Simulation summary

compound & symmetry & case & method & remark & result & measured \\
\hline
PbMgLa2O5 & Immm & - & TASK & - & calculated band gap Eg 2.76 eV & - \\
SrHOCl & P63mc & +1.5% biaxial strain in the (11-20) plane & HSE06 hybrid DFT & - & calculated smallest direct gap 6.460 eV; orientationally averaged effective hole mass (harmonic average) 1.858 m_0; energy relative to the unstrained structure 1.409 meV per atom; average of the two in-plane principal stresses (tension taken as positive) 0.913 GPa & - \\
SnMgSeTe & P63mc & - & r²SCAN+rVV10 & - & mean atomic volume 31.2 Å^3/atom & - \\
Fr3NaBrCl3 & Amm2 & - & mBEEF & - & formation enthalpy -2.04 eV per atom & - \\
tellurium disulfide & R-3m & - & r²SCANh & - & calculated smallest direct gap 0.971 eV & - \\
C6H4BClF3PO2 & C2/c & - & r²SCAN+D3(BJ) & - & effective mass of electrons 5.81 m_0 & - \\
Sc2Si4O11 & P-1 & -0.8% uniaxial strain along [100] & r²SCAN+D3(BJ) & - & distance from Sc to its farthest first-shell neighbor 2.085 angstrom; mean lateral strain ε_lat 0.238 % & - \\
La2NiVO6 & R-3 & at 3 GPa & HSE06 hybrid DFT & - & net magnetic moment μ 0.10 μB/atom & - \\
CCl3F3Ge & C2/m & - & HSE06+D3 & - & calculated smallest direct gap 6.466 eV & - \\
Hf5Pt4Au & P4/mmm & - & DFT-LDA & - & DOS near EF (about ±0.2 eV) 0.877 states/eV per atom & - \\
ordered Cd0.4Mg0.6S0.6Se0.4 & Imm2 & +0.8% biaxial strain in the (010) plane & PET-MAD-S 1.6+D3(BJ) (machine-learned potential) & - & mean atomic volume 24.9 Å^3/atom & - \\
ThSi2-type yttrium disilicide & I41/amd & -0.5% biaxial strain in the (110) plane & MN12-SX & - & calculated band gap Eg 0.00 eV & unstrained YSi2 (phase not stated): band gap = 0 eV (metallic, no gap) \\
palladium monoselenide & P63/mmc & - & DFT (PBEsol) & - & bulk elastic modulus 133 GPa & - \\
ordered Ge0.6Sn0.4Se0.2Te0.8 & Imm2 & - & DFT (PBEsol) & - & mean atomic volume 27.2 Å^3/atom & - \\
Ir2AgCuAl2 & P4mm & on the lattice of Ir2NiCuAl2 & DFT (PBEsol) & - & average distance from each atom to its closest neighbor 2.521 angstrom; average distance from the Ag site to its 14 nearest neighbors 2.739 angstrom & - \\
LuNi2 & Fd-3m & on the lattice of ScNi2 & HSE06 hybrid DFT & - & calculated band gap Eg 0.00 eV & - \\
aluminium & R-3m & - & HSE12s & - & calculated band gap Eg 0.00 eV & Al (phase not stated): band gap = 0 eV (a metal, no gap) \\
Mn2FeSi & F-43m & - & DFT (PBEsol) & doubtful & θD from the mean sound velocity 655.6 K & - \\
Mn4AuC2As & P-6m2 & - & HISS & - & degree of spin polarisation around EF 26.40 %; largest local spin magnetic moment μ_spin 3.978 Bohr magnetons & - \\
C24H18NPS & P-1 & at 2 GPa & MS-PBEl & - & calculated band gap Eg 2.85 eV & - \\
ordered CdS0.5Se0.25Te0.25 & I-42m & - & B3LYP & - & calculated band gap Eg 1.81 eV & - \\
ScCo2Ga2 & I4/mmm & - & PET-OMat-S (machine-learned potential) & - & formation enthalpy -0.31 eV per atom & - \\
ordered Ta0.5Nb0.5W0.5Mo0.5 & P4/nmm & - & DFT-LDA & - & DOS near EF (about ±0.4 eV) 0.735 states/eV per atom & - \\
CoPt3Ni3 & Imm2 & - & HSE06 hybrid DFT & - & calculated band gap Eg 0.00 eV & - \\
H-phase Ti2AlN & - & -0.75% biaxial strain in the (11-20) plane & r2SCAN meta-GGA & - & a-axis length 2.967 angstrom; length of lattice vector c 13.51 angstrom; D_calc 4.383 g cm⁻³; average distance from each atom to its closest neighbor 2.252 angstrom; shortest center-to-vertex distance in the Al coordination polyhedron 2.800 angstrom; distance from Al to its farthest first-shell neighbor 2.992 angstrom & unstrained Ti2AlN (P63/mmc): density = 4.3 g/cm³; unstrained Ti2AlN (hexagonal H phase, P63/mmc): a = 2.994 Å \\
YNi4Cd & F-43m & - & WC & - & DOS near EF (about ±0.2 eV) 0.760 states/eV per atom & - \\
Ti5WZn2 & I4/mmm & - & PET-OMAD-S (machine-learned potential) & - & mean atomic volume 15.5 Å^3/atom & - \\
Mo4Ag & I4/m & - & r2SCAN meta-GGA & - & formation enthalpy 0.39 eV per atom & - \\
NiIr2Cu5 & Pmmm & - & DFT-LDA & doubtful: it includes the strain energy of another functional's geometry & formation enthalpy 0.15 eV per atom & - \\
SnTiF6 & Fm-3m & - & HSE06+BSE & - & median optical transition energy 4.875 eV & - \\
Sc5SiSeS3 & Cm & -3.6% biaxial strain in the (010) plane & r2SCAN meta-GGA & - & calculated band gap Eg 0.00 eV & - \\
LiAgPb2S3 & Cm & - & PET-MAD-S 1.6 (machine-learned potential) & - & mean atomic volume 24.3 Å^3/atom & - \\